First-principles data

the reaction NiCp(NO)* + O* → Ni(cyclo[CCHCHCHCH])(NO)* + OH* on Ni(111)
functional: RPBE//rev-vdW-DF2
activation barrier from reactants adsorbed at infinite separation: 1.44 eV

O vacancy close to the GaN(0001)/Al2O3 interface, 3.8 Å deep in a-Al2O3 on N-face GaN (000-1), interface 2, 4 Al neighbours
functional: HSE
remark: one site in one model; not converged with the cell's size; a lower structure may be missing; this method missed its lab check
effective electron correlation energy, U_eff, of the defect in charge state +1: -0.43 eV

reactant complex of the gas-phase protolysis MoO2Cl2 + HN(CH3)2 → MoO2(N(CH3)2)Cl + HCl, total electron spin 0
functional: PBE0-D3(BJ)//ωB97X-D3(BJ)
remark: not checked against measurements
H(298 K) − ΣH(free reactants, 298 K): -90.0 kJ/mol

added hydrogen atom in amorphous Ru50Ta50, avg. across cells
functional: r2SCAN on a learned potential's geometries
remark: a learned potential made the glass; too high, as those sites weren't relaxed in DFT
median energy of its other sites above the most stable: 0.55 eV

amorphous In-Ga-Zn oxide (In:Ga:Zn = 1:2:1), O atom (bonded to 2 In and 1 Ga; 3.62 Å from the defect) at an O vacancy holding one H (charge +1; as H on metal; the missing O was bonded to 2 In and 1 Ga; nearest metals In at 2.0 Å, In at 2.1 Å, Ga at 3.0 Å, In at 3.3 Å and Zn at 3.3 Å)
functional: HSE06 on r2SCAN geometries
remark: such values missed their lab check; a learned potential made the glass
C_Q (e²qQ/h) of ¹⁷O: 5.13 MHz

one Rh atom on free-standing graphene with a six-atom hole (one ring) whose 6 rim atoms each carry one F
functional: r2SCAN+rVV10
remark: this method missed its lab check
saddle-point energy for passing through, measured from the free-atom limit: -0.26 eV
energy change on moving one Rh atom from the bulk to the transition state for crossing the sheet: 5.52 eV
energy relative to an adatom on the pristine sheet at the transition state for passing through: 1.13 eV

amorphous InGaZnO4 quenched at 270 K/ps, O atom (bonded to 2 Ga and 1 Zn; 3.69 Å from the defect) at interstitial H (charge +1; as a hydroxyl; nearest metals Ga at 2.6 Å, Zn at 2.7 Å, In at 2.7 Å, In at 3.0 Å and In at 3.0 Å)
functional: LAK on r2SCAN geometries
remark: such values missed their lab check; a learned potential made the glass; includes a lasting rearrangement of the glass
C_Q (e²qQ/h) of ¹⁷O: 4.28 MHz

cubic tantalum metal [Im-3m], randomly located oxygen interstitial defects (O_i), 3.0 defects per 100 lattice sites, static lattice, directionally averaged
functional: PBEsol + Kubo-Greenwood
remark: not checked against measurements
ρ_res: 13.7 micro-ohm cm
residual electrical resistivity normalized by defect concentration: 4.6 μΩ cm per % of sites

the gas-phase dissociation AlH2(vinyl) → AlH2 + C2H3
functional: PBE0-D3(BJ)//ωB97X-D3(BJ)
remark: not checked against measurements
BDE at 0 K: 3.72 eV

gaseous RhCl2
functional: PBE0-D3(BJ)
permanent electric dipole moment: 0.00 D
orbital energy of the HOMO: -8.35 eV
calculated E_LUMO − E_HOMO: 3.57 eV
zero-point vibrational correction: 5.5 kJ/mol
S°(298 K): 294 J/(mol K)
harmonic frequency of the strongest IR band: 434 cm⁻¹

gas-phase reaction Al(dmap)I2 → Al(CH3NCH2CH(CH3)O)I2 + CH3, dmap: 1-dimethylamino-2-propoxide
functional: a collision-limit estimate on ωB97M(2)//PBE0-D3(BJ) with Lindemann falloff
remark: not checked against measurements
log10 of the upper-bound rate coefficient in s⁻¹ (300 °C, 100 Pa N2 buffer gas): -10.8

Si–N bond-breaking reaction between HF2⁻ and a cluster mimicking silicon nitride (Si(OH)F2-NHSiH3) under aqueous conditions, 3 added explicit waters, c(etchant) = 1 mol/L, along the associative path
functional: ωB97M-V/C-PCM//B3LYP-D4
remark: this method missed its lab check; ωB97M-V's Si-N barriers are far below those from measured etch rates
activation free energy at 25 °C (largest rise from the reactants or any earlier minimum): 21.3 kJ/mol
log10 of the Eyring rate constant per bond (s⁻¹) at 25 °C and 1 M etchant: 9.1

amorphous HfO2 with 6.7 OH per nm², reaction Ru(tmm)(CO)3 → Ru(tmm)(CO)2* + CO (Ru(tmm)(CO)3 = tricarbonyl(trimethylenemethane)ruthenium) at a full inhibitor layer of acetylacetone (enol) (bound by Hacac + OH* → C5H7O2* + H2O; 3.3 per nm²), less one molecule per cell,, 1.19 nm² cell, gas at 10 Pa
functional: transition-state theory on rev-vdW-DF2//r2SCAN+rVV10
remark: not checked against measurements; from a constrained structure, not a true saddle; one patch of a glass that a learned potential made; with estimated vibrations
log10 of the net turnover frequency in s⁻¹ at 150 °C, neglecting competing reactions: -25.5
log10 of the net turnover frequency in s⁻¹ at 250 °C, neglecting competing reactions: -20.8
log10 of the net turnover frequency in s⁻¹ at 350 °C, neglecting competing reactions: -17.5

gas-phase dissociative electron attachment e⁻ + MeOCH2CH2OMe → CH3OCH2CH2OCH2 + H⁻, parent molecule: 1,2-dimethoxyethane
functional: B2GP-PLYP-D3(BJ)//ωB97X-D3(BJ)
remark: not checked against measurements
thermodynamic energy threshold E_thr at 0 K: 3.49 eV

gaseous LaS⁻, singlet, anion of: lanthanum monosulfide
functional: ωB97X-D3(BJ)
Hirshfeld charge q(La): -0.30 e
Hirshfeld charge q(S): -0.70 e

a shorted capacitor of wurtzite Al0.67Sc0.33N (0001) between N-ended TaN(111) electrodes, 8 cation planes thick, ordered alloy with zigzag chains of the rarer cation, rock-salt TaN strained to fit the film, abrupt single-domain model
functional: r2SCAN+rVV10
remark: not checked against measurements; the electrode is strained by up to 5.4%; an electrode reconstructed
out-of-plane electric field E_z inside the film (negative if antiparallel to P): -0.2 MV/cm

amorphous Al2O3 with 7.2 OH per 100 Å² of surface, WCl5 adsorbed, 1.11 nm² periodic slab model
functional: rev-vdW-DF2//r2SCAN+rVV10
remark: not checked against measurements; includes a surface proton's move; one patch of a glass that a learned potential made; the adsorbed molecule has a nearly broken bond; the slab has a lower form
energy change on adsorption of the intact molecule (negative if bound): -1.96 eV

chain-C6(ad) → CCCCC(ad) + C(ad) on ruthenium (0001), chain-C6: a chain of bare carbon atoms
functional: optB88-vdW//rev-vdW-DF2
remark: the same calculation in rev-vdW-DF2 missed its lab check
activation energy (E_a) relative to the adsorbed reactant state: 1.12 eV

wurtzite gallium(III) nitride [P6_3mc], ruthenium at the gallium position (Ru_Ga), charge state +1, free-carrier scattering neglected, defect concentration 1 × 10²⁰ cm⁻³, T = 300 K, RTA
functional: HSE06 (partly with r2SCAN force constants) + T-matrix and Boltzmann transport
remark: the same calculation in r2SCAN missed its lab check on dopants that give free carriers; the defect's scattering is probably a little low; from a small supercell, whose images affect the defect strongly
cut-off frequency below which phonon modes account for 50% of the lattice heat conduction: 2.2 THz
MFP below which phonons contribute 50% of the lattice thermal conductivity: 890 nm

a C dangling bond (backed by three Si) with added H near the interface of SiO2 on the polar faces of 4H-SiC, 0.9 Å into the 4H-SiC from interface 2, the C face, (000-1), of 4H-SiC against SiO2
functional: HSE
remark: one site in one model; a lower structure may be missing; this method missed its lab check
energy change on passivation with the atomic chemical potential set by H2 molecules and the Fermi level at the center of the 4H-SiC bandgap (negative if energy is released): -2.19 eV

Rh (fcc) sigma-3 (111)[1-10] symmetric tilt grain boundary containing F, A = 0.75 nm² per solute
functional: RPBE
remark: only its sign in r2SCAN was checked against measurements
Rice-Wang strengthening energy per solute atom (positive = strengthening, negative = embrittling), solute in its most stable site on either fracture surface: -3.45 eV

the aqueous cleavage of the Si-C bond of Si(OH)3-CH2NH2 (a cluster model of a low-k film, as made or after a plasma) by acid hydrolysis with H3O⁺, 3 further explicit waters, etchant at 1 mol/L, an alternative to the lowest path found, associative path
functional: PBE0-D3(BJ)/SMD//B3LYP-D4
remark: this method missed its lab check
activation free energy at 25 °C (largest rise from the reactants or any earlier minimum): 162.8 kJ/mol

monoclinic P21/c ZrO2 doped with 6.25% Ce on the cation sites, polar-phase (111) in-plane lattice, ε_∥ = +1%, this phase in its lowest-energy epitaxial orientation, single quasirandom Zr30Ce2O64 supercell
functional: r2SCAN+rVV10
average transverse effective charge Z*_T of Ce: 5.65 e
average transverse effective charge Z*_T of Zr: 5.35 e
average transverse effective charge Z*_T of O: -2.68 e

a-In–Ga–Zn–O with cation ratio In:Ga:Zn = 1:3:6, Ga atom (neighbours O at 1.83, 1.91, 1.93, 1.99 and 2.08 Å; nearest metal Zn at 2.74 Å), sample 4, generated by quenching, no defect introduced
functional: HSE06 ΔSCF on r2SCAN geometries
remark: not checked against measurements; a learned potential made the glass
Ga 2p XPS binding energy shift vs. the mean over Ga atoms in the defect-free film: 0.00 eV

gaseous WFCl2, name: dichlorofluorotungsten
functional: ωB97X-D3(BJ)
W-F internuclear distance: 1.865 Å
distance from central W to ligand Cl: 2.254 Å
Cl–W–Cl valence angle: 121 °
Cl–W–F interatomic angle: 120 °

5-fold site of α-AlF3(01-12), reaction Al* + 3 F* + Zn(C2H5)2(g) → Al vacancy + AlF2(C2H5)(g) + ZnF(C2H5)(g) at a top Al atom (originally bonded to 5 F), in-plane supercell area: 1.92 nm2
functional: r2SCAN+rVV10
remark: this method missed its lab check on which materials etch
overall reaction energy, normalised to the number of atoms removed: 6.24 eV

bare Cu(111) slab, methanesulfonic acid adsorbed, 0.88 nm² periodic slab model
functional: r2SCAN+rVV10
shortest distance from the molecule's O to the surface's Cu: 2.15 Å
Bader charge of the adsorbate: -0.08 e

clean Ru(0001) surface versus an a-Ta2O5 surface with 4.7 OH groups per nm², initial uptake of tricarbonyl(trimethylenemethane)ruthenium after the inhibitor aniline (100 Pa; a layer with a one-molecule gap in each cell wherever it stays), precursor partial pressure 10 Pa
functional: transition-state theory on optB88-vdW//r2SCAN+rVV10 (no better than guessing on published processes)
remark: r2SCAN+rVV10 missed its lab check on sticking probabilities; first steps on ideal surfaces, not a film's selectivity; one patch of a glass that a learned potential made; the limits are for a further step that takes 1 s or no time; the slab has a lower form; this approach missed its lab check on selectivity; uptake on Ru(0001) may be too high; uptake on Ta2O5 may be too low
log10 uptake-rate ratio, Ru(0001) over Ta2O5, at 150 °C (lower bound): 5.2
log10 uptake-rate ratio, Ru(0001) over Ta2O5, at 250 °C (lower bound): 9.5
log10 uptake-rate ratio, Ru(0001) over Ta2O5, at 350 °C (lower bound): 8.8
upper limit of the log10 uptake-rate ratio Ru(0001)/Ta2O5 at 150 °C: 7.1
upper limit of the log10 uptake-rate ratio Ru(0001)/Ta2O5 at 250 °C: 12.2
upper limit of the log10 uptake-rate ratio Ru(0001)/Ta2O5 at 350 °C: 13.2

bare Ir(111), surface Ir atom (bonded to H and 9 Ir; 0.1 Å above the adsorbate-free surface's top heavy atom) beside reacted HI (split into I (on Ir) and H (on Ir)), coverage 0.98 per nm²
functional: RPBE ΔSCF on r2SCAN+rVV10 geometries
remark: its lab check passed, but had no case like this; other products may be lower
Ir 4f7/2 XPS peak position on a Fermi-referenced binding-energy scale calibrated with one measured line: 60.53 eV
ΔE_B(Ir 4f7/2) relative to the substrate line: -0.27 eV

diamond cubic elemental silicon, sodium interstitial defect (Na_i), using elemental reference phases for the atomic chemical potentials
functional: HSE
remark: a lower state may be missing; not checked against measurements
formation energy (E_F = E_g/2): 1.67 eV
favoured charge state with the Fermi energy at the middle of the band gap: 1 e
formation energy at the VBM for charge state +1: 1.09 eV

HfO2 on Si(001), O atom (bonded to 3 Hf at 1.99 to 2.23 Å; 6.1 Å into the amorphous HfO2 from the interface) in a stack
functional: r2SCAN ΔSCF on HSE06 geometries
remark: atoms' shifts narrowly missed their lab check; one small model of the interface
O 1s binding energy shift relative to the average inside the amorphous HfO2: 0.23 eV

P21/c Hf0.5Zr0.5O2 with 12.5% of the cations replaced by La and 12.5% by Nb, zero pressure, one Hf12Zr12La4Nb4O64 SQS
functional: HSE06 on r2SCAN+rVV10 geometries
remark: not checked against measurements
calculated energy gap (counting any defect levels): 4.4 eV